First-principles data

compound; case; functional; remark; result
amorphous Al2O3 with 7.2 OH/nm²; "reaction [C5H7O2]* + Mo(NMe2)4 → NMe2* + [C5H7O2]Mo(NMe2)3* (Mo(NMe2)4 = tetrakis(dimethylamido)molybdenum) at a full inhibitor layer of acetylacetone (enol) (bound by Hacac + OH* → C5H7O2* + H2O; 3.6 per nm²), 1.11 nm² of surface per supercell"; rev-vdW-DF2//r²SCAN+rVV10; "not checked against measurements; a higher saddle may lie on the way; from a constrained structure, not a true saddle; one patch of a glass that a learned potential made; the slab has a lower form"; "transition-state energy referenced to the reactants at infinite separation 1.60 eV; activation barrier from the adsorbed state 2.18 eV"
W(110) (clean surface); "reaction [C2H5O]* + MoCl5 → Cl* + [C2H5O]MoCl4 at a full inhibitor layer of ethanol (bound by EtOH → C2H5O* + ½ H2; 6.7 per nm²), 1.48 nm² of surface per supercell"; rev-vdW-DF2//r²SCAN+rVV10; "not checked against measurements; a lower path may exist; from a constrained structure, not a true saddle"; transition-state energy referenced to the reactants at infinite separation 0.06 eV
amorphous SiO2 with 4.1 OH per nm²; "reaction [C4H9O3P]H* + RuO4 → [C4H9O3P]ORuO2(OH)* at a full inhibitor layer of butylphosphonic acid (bound by BuPO3H2 + OH* → PC4H10O3* + H2O; 3.4 per nm²), 1.45 nm² cell"; rev-vdW-DF2//r²SCAN+rVV10; "not checked against measurements; one patch of a glass that a learned potential made; the slab has a lower form"; "transition-state energy referenced to the reactants at infinite separation 0.65 eV; activation barrier from the adsorbed state 1.19 eV; reaction energy from the separated reactants to the adsorbed products -0.96 eV"
Cu(111) (clean surface); "reaction Hf(MeCp)2Me(OMe) → Hf(MeCp)2(OMe)* + Me* (Hf(MeCp)2Me(OMe) = methoxo(methyl)bis(methylcyclopentadienyl)hafnium) at a full inhibitor layer of butanethiol (bound by BuSH → C4H9S* + ½ H2; 6.1 per nm²), less one molecule per cell,, 1.48 nm² of surface per supercell"; optB88-vdW//r²SCAN+rVV10; "not checked against measurements; a lower path may exist; a surface atom is drawn up, over an unknown barrier; an unconfirmed saddle"; "transition-state energy referenced to the reactants at infinite separation 1.95 eV; activation barrier from the adsorbed state 2.90 eV; inhibitor-induced shift in transition-state energy (inhibited minus uninhibited surface, each at its best site) 2.35 eV"
amorphous phase of HfSiO4; reaction Si-O + H2 → Si-H + H-O of one molecule with one Si-O bond, attack at the Si of one SiO4 unit, 1.61 Å bond taken as typical, leaving O shared by 2 Si with a bridging angle of 136°; rev-vdW-DF2 on r²SCAN+rVV10 geometries; "barely checked against measurements; a learned potential made the glass; probably about 0.2 eV too low, to judge by coupled cluster on molecules; the search is unsure in glasses with a metal; the highest of 2 saddles; the attacked bond doesn't fully break; a higher saddle may lie on the way"; "E(TS) − E(free molecule) − E(empty glass) 2.42 eV; energy barrier relative to the most stable pre-reaction complex at the bond 2.43 eV"
amorphous sp² network of BN; reaction B-N + HF → B-F + H-N of one molecule with one B-N bond, local geometry of one bond selected for a low transition state: length 1.48 Å, B–N–B angles involving it 102° and 143°, 3 N nearest neighbours at the attacked B, 3 B at the leaving N; r²SCAN+rVV10; "barely checked against measurements; the glass is a bond-switching model; probably about 0.2 eV too low, to judge by coupled cluster on molecules; the highest of 2 saddles; the H passes by way of another atom"; "E(TS) − E(free molecule) − E(empty glass) -0.53 eV; energy barrier relative to the most stable pre-reaction complex at the bond 0.06 eV"
amorphous Si3N4 with 4.3×10¹⁴ cm⁻² NH2 and 4.3×10¹⁴ cm⁻² NH; "reaction N-H* + Hf(NMe2)4 → N-Hf(NMe2)3* + HNMe2 (Hf(NMe2)4 = tetrakis(dimethylamido)hafnium) at a full inhibitor layer of 2,2,6,6-tetramethyl-3,5-heptanedione (enol) (bound by Hthd + NH2* → C11H19O2* + NH3; 1.7 per nm²), less one molecule per cell,, 1.16 nm² of surface per supercell"; HSE06-D3(BJ)//r²SCAN+rVV10; "not checked against measurements; its edge-sharing tetrahedra may be unusually reactive; one patch of a glass that a learned potential made; the reference layer relaxed to a lower form; the slab has a lower form"; "transition-state energy referenced to the reactants at infinite separation 0.02 eV; activation barrier from the adsorbed state 1.15 eV; inhibitor-induced shift in transition-state energy (inhibited minus uninhibited surface, each at its best site) 0.94 eV; reaction energy from the separated reactants to the adsorbed products -0.95 eV; reaction energy from the separated reactants to the separated products -0.51 eV"
amorphous SiO2 with one OH group to six Si (modelled as Si36O75H6); reaction Si-O + NH3 → Si-NH2 + H-O of one molecule with one Si-O bond, at one 1.62 Å bond picked for a low product, with the attacked Si bonded to 4 O, and the leaving O to 2 Si at an angle of 152° to the bond; rev-vdW-DF2 on r²SCAN+rVV10 geometries; "barely checked against measurements; the glass is a bond-switching model; probably about 0.2 eV too low, to judge by coupled cluster on molecules"; "E(TS) − E(free molecule) − E(empty glass) 0.59 eV; energy barrier relative to the most stable pre-reaction complex at the bond 1.35 eV"